DFT results

rutile TiO2, (110) film strained 50% of the way to the lattice of RhO2, space group Cmm2, the ideal rutile cell's axes a ≤ b, single domain at 0 K and fixed strain by PBEsol (remark: the same calculation in r2SCAN+rVV10 missed its lab check; functionals disagree on how polar it is; the cell is polar, so this may be a frozen ferroelectric's response; undoped rutile TiO2 comes out much too soft) => smallest principal component of the static permittivity tensor 150, principal static dielectric constant ε_2 (ε_1 ≤ ε_2 ≤ ε_3) 224, static dielectric constant ε_s (largest principal component) 295
amorphous oxide with a metal composition of In:Ga:Zn = 1:3:2, O atom (neighbours Ga at 1.86 Å (which has 3 O), Zn at 2.00 Å (4 O), Zn at 2.10 Å (5 O), In at 2.19 Å (5 O); 2.54 Å from the defect) at an O vacancy (charge +1; the missing O was bonded to 2 Ga and 1 Zn; nearest metals Ga at 1.8 Å, Ga at 1.8 Å, Zn at 2.1 Å, Ga at 2.9 Å and Zn at 3.5 Å) by r2SCAN (remark: a learned potential made the glass; this form is never the stable one in HSE06) => s-projected atomic spin population (PAW sphere) 0.004 electrons, p contribution to the atom's net spin in its projector augmented-wave (PAW) sphere 0.073 electrons
interstitially O-doped (2 -3 5)/(-1 0 -1) asymmetric GB (104°) in the MnP-type phase of NiSi, site at rank 111 of 156 in descending stability according to a machine-learned interatomic potential, solute atoms per area 0.79 nm⁻² by r2SCAN (remark: may depend on the cell's size) => d_min(O-Si) 1.73 Å, Q_Bader of solute O -1.58 e, Voronoi cell volume of the O solute 9.3 Å³
4H-silicon carbide, S substituting for Si, k configuration on the Si sublattice, M(q = +1) = 1 μ_B, M(q = 0) = 0 μ_B by HISS (remark: the same atoms are lower as another defect; such barriers missed their lab check, and real ones can be far lower) => electron capture barrier from Marcus theory (initial charge state +1) 0.21 eV, classical thermal barrier for hole capture from the 1D configuration-coordinate model, starting charge state 0 2.37 eV, Marcus-theory energy barrier to hole capture, initial charge 0 2.21 eV
SiO2(101) (α-cristobalite, single SiOH: 4.9 nm⁻²), C atom (in C11H13Hf; bonded to H, 2 C and Hf; one of 10 alike) of the adsorbed product of the step O-H* + HfCp2Me2 → O-Hf(C5H5)2Me* + CH4, coverage 0.61 × 10¹⁴ cm⁻² by PBEsol ΔSCF on r²SCAN+rVV10 geometries (remark: not checked against measurements; the product may have lower forms) => core-level C 1s binding-energy shift (relative to C bonded to H, 2 C and Hf in gaseous HfCp2Me2) -0.02 eV
clean NiAl(110), I atom (bonded to Si; one of 3 alike) of intact adsorbed SiI4, coverage 1.08 × 10¹⁴ cm⁻² by r²SCAN on r²SCAN+rVV10 geometries (remark: at best metastable, as a reacted form is lower) => net Bader charge of the iodine atom in the ground state -0.47 e, final-state Bader charge of I, including the core-hole charge 0.03 e, extra electrons in the adsorbate's Bader volumes with the core hole relative to the ground state (overestimate of charge transfer) 0.85
t-HfO2:Sm (P42/nmc) with 6.25% Sm on the cation sublattice and 1.56% charge-compensating V_O on the O sublattice, zero pressure, one Hf30Sm2O63 SQS by r²SCAN+rVV10 (remark: the tetragonal cell is distorted, and is tetragonal only on average) => mean BEC of Sm 4.07 e, mean BEC of Hf 5.24 e, mean BEC of O -2.62 e
the aqueous cleavage of the P-O bond of PO(OH)2-OPO(OH)2 (a cluster model of phosphosilicate glass) by HF2⁻, 3 further explicit waters, etchant at 1 mol/L, an alternative to the lowest path found, associative path by PBE0-D3(BJ)/SMD//B3LYP-D4 (remark: this method missed its lab check) => overall free-energy barrier ΔG‡ (25 °C, largest climb from the reactants or any earlier minimum) 104.7 kJ mol⁻¹
polar orthorhombic (Pca21) HfO2 with Si on 3.12% of the cation sites, unstressed, one Hf31SiO64 special quasi-random structure, single-domain, long axis labelled 1, positive 3 along the polarization relative to the fluorite parent phase by HSE06 (remark: not checked against measurements) => stiffness coefficient C11 317 GPa, stiffness coefficient C22 395 GPa, stiffness coefficient C33 401 GPa, stiffness coefficient C23 128 GPa, stiffness coefficient C13 85 GPa, stiffness coefficient C12 117 GPa
one added water molecule (whole or as two hydroxyls) in amorphous In-Ga-Zn oxide (In:Ga:Zn = 2:3:1), at a site beside a void where it rests at charge 0 as two hydroxyls, with O bonded to Ga at 1.93 Å, In at 2.21 Å, and O bonded to Zn at 2.04 Å, In at 2.19 Å by HSE06 (relaxed in HSE06) (remark: a learned potential made the glass; not checked against measurements, and a related check on crystals missed; one site in one model) => energy of two hydroxyls relative to the intact molecule -0.99 eV
adsorbed HCOO on Pt(111) by rev-vdW-DF2 => net charge of the adsorbed species by Bader analysis -0.42 e, Δφ on adsorption at 1.29 nm² per adsorbate -0.36 eV, highest harmonic vibrational frequency of the adsorbate 2950 1/cm
O vacancy near the interface of monoclinic-phase HfO2(001) on an amorphous SiO2 layer, 0.6 Å into the amorphous SiO2 from interface 1, total charge 0, reaction: the O vacancy + H2 → 2 H on its cations by HISS (remark: one path at one site in one model; not checked against measurements) => energy change of the reaction (products minus reactants) -1.71 eV
the gas-phase dissociative ionization e⁻ + SeOF4 → SeF4 + O⁺ + 2 e⁻ by PBE0-D3(BJ)//ωB97X-D3(BJ) (remark: not checked against measurements) => 0 K thermochemical threshold energy 15.62 eV
c-silicon, interstitial O atom, most favourable atomic arrangement for each defect charge by r2SCAN => lowest principal value of the force dipole tensor at defect charge q = 0 (positive when it dilates the crystal) 2.4 eV, P_2 (q = 0), elastic dipole tensor eigenvalue with P_1 ≤ P_2 ≤ P_3 (positive for expansion) 2.4 eV, highest principal component of the elastic dipole tensor, P_max (charge state 0, positive for expansion of the host) 17.7 eV
monolayer MoS2 with an adsorbed Pt_6 cluster, best structure from the search, no reaction with the substrate by rev-vdW-DF2 (remark: the same calculation in r2SCAN+rVV10 missed its lab check) => E_b = [n E_adatom/slab − E_cluster/slab − (n − 1) E_slab]/n 1.03 eV, E_detach (one atom to an isolated adatom) 1.54 eV, formation energy per atom with respect to bulk metal 1.80 eV, dissociation energy into adsorbed 4-atom and 2-atom clusters 2.41 eV, dissociation energy into adsorbed 3-atom and 3-atom clusters 2.93 eV
bare Ru(0001), TiCl4 adsorbed on a full inhibitor layer of butanethiol (bound by BuSH → C4H9S* + ½ H2; 5.7 per nm²), less one molecule per cell,, 1.57 nm² cell by transition-state theory on r²SCAN+rVV10 (remark: not checked against measurements; each molecule is taken to wait as the bound ion; it binds more strongly between the inhibitors; the adsorbed precursor is ionized, so this holds only at about one per cell; with estimated vibrations) => Arrhenius activation energy for molecular desorption (250 °C) 0.96 eV, log10 of the prefactor of molecular desorption in s⁻¹ at 250 °C 16.2, lg(k_des/s⁻¹), molecular desorption, T = 150 °C 4.7, lg(k_des/s⁻¹), molecular desorption, T = 250 °C 6.9, lg(k_des/s⁻¹), molecular desorption, T = 350 °C 8.4